First-principles data

formula	case	functional	remark	result
gaseous TiCl3(Me-amd)	name: trichloro(N,N'-dimethylacetamidinato)titanium	binary-encounter-Bethe (BEB) theory on G0W0 levels//ωB97X-D3(BJ)	not checked against measurements	peak total electron-impact ionization cross section 29.2 Å²; electron energy at the peak of the ionization cross section 72 eV
amorphous In-Ga oxide (In:Ga = 1:5)	In atom (with a share of the trapped electrons; neighbours O at 2.14, 2.22, 2.23 and 2.31 Å; nearest metal Ga at 2.74 Å; 2.18 Å from the defect) at an O vacancy (charge 0; the missing O was bonded to 1 In and 2 Ga; nearest metals Ga at 1.6 Å, Ga at 2.1 Å, In at 2.2 Å, Ga at 3.0 Å and Ga at 3.3 Å)	r²SCAN	a learned potential made the glass	gain of s electrons in the atom's sphere (relative to the same atom without the defect) 0.12
the reaction CH2CH(CH2)NH* → CH2CH(CH2)N* + H* on Al-terminated NiAl(100)	-	rev-vdW-DF2	not checked against measurements	reaction energy (each species adsorbed separately) 0.30 eV
gas-phase dissociation TeH(hmds)⁺ → TeH⁺ + hmds	hmds: bis(trimethylsilyl)amido	ωB97M-V//ωB97X-D3(BJ)	not checked against measurements	dissociation energy at 0 K 4.06 eV
inward C diffusion at Mo(100)	1.3 C atoms/nm², from its most stable site on the surface to that up to 2.15 Å deep	RPBE + harmonic transition-state theory on rescaled rev-vdW-DF2 geometries and vibrations	the same calculation in rev-vdW-DF2 missed its lab check	log10 of the rate constant in s⁻¹ (200 °C) -28.3; log10 of the rate constant in s⁻¹ (300 °C) -21.0; log10 of the rate constant in s⁻¹ (400 °C) -16.0
wurtzite GaN with Zn on 8.33% of the cation sites and Zr on 8.33% of the cation sites	(0001) film at -2% biaxial strain, one quasi-random Ga40Zn4Zr4N48 cell, uniform polarization reversal through the layered hexagonal structure	HSE06 on r²SCAN+rVV10 geometries	not checked against measurements	switching barrier 545.7 meV per formula unit
amorphous SiO2 with 4.1 OH per nm²	band of the bend of OH bonded to Si (mixed with the motion of the slab's own bonds; the higher in wavenumber of 2 such; one mode per cell) at the reacting site before the step O-H* + SiCl4 → O-SiCl3* + HCl, 1.5 nm² cell	PBEsol	not checked against measurements; one small patch, and a learned potential made the glass; less sure, as it couples to atoms that were held	infrared intensity (per cell, field normal to the surface) 76 km/mol
amorphous indium zinc oxide with an atomic In:Zn ratio of 1:2	O atom (bonded to 3 In and 1 Zn; 3.93 Å from the defect) at an O vacancy holding two H (charge +2; as one H on metal and a hydroxyl; the missing O was bonded to 1 In and 3 Zn; nearest metals Zn at 1.9 Å, Zn at 2.0 Å, In at 2.2 Å, Zn at 2.2 Å and Zn at 2.8 Å)	r²SCAN	such values missed their lab check; a learned potential made the glass; the sign means little, as η is near 1	quadrupole coupling C_Q of ¹⁷O 2.65 MHz; field-gradient asymmetry η 0.92
wz-AlN:Zn,Zr with 8.33% Zn and 8.33% Zr as percentages of all cation sites	(0001) film at -1% biaxial strain, one quasi-random Al40Zn4Zr4N48 cell, uniform polarization reversal through the layered hexagonal structure	PBEsol	the same calculation in r2SCAN+rVV10 missed its lab check; real films switch at far lower fields	intrinsic coercive field from the path's steepest slope (forward) 32.2 MV/cm; intrinsic coercive field from the path's steepest slope (backward) 32.5 MV/cm
pristine Ta-terminated θ-TaN (0001) surface	ordered monolayer of the carboxylic acid C9H18O2 (R-COOH → RCOO* + ½ H2, R = octyl), 3.84 molecules per nm², 2 per cell	rev-vdW-DF2	this kind of calculation missed its lab check; such tilts were far too large; a carboxylate has bent over, and binds through its carbon too	mean tilt of the tails from the surface normal 46.5 degrees
interstitial P at the Σ7 (321)[-111] symmetric tilt grain boundary in bcc W	one P atom per 0.38 nm² of boundary, pulled along its normal at 0 K with the lateral lattice held, 60-site bicrystal 5.5 Å across at its narrowest with boundaries 13 Å apart, strain counted from the clean bicrystal's length	r²SCAN	not fully relaxed	radius of the largest void, to the nearest nucleus (at 21% strain) 3.3 Å; largest lateral slip between neighbouring atoms (at 21% strain) 3.0 Å
Si₀.₅Ge₀.₅(100)(2×1) with two H per dimer (one on each atom)	etch step (*Ge)(*Si)(*SiH)GeH + H(g) → (*Ge)(*Si)GeH2 + *SiH• (H• breaking the Ge-Si dimer bond, from the Ge side), at a site with one Ge that starts bonded to H at 1.54, Si at 2.40, Si at 2.46 and Ge at 2.44 Å, whose 2.46 Å bond breaks, 1.22 nm² cell	r²SCAN+rVV10	one random arrangement of the alloy	length of the new Ge-H bond in the product 1.54 Å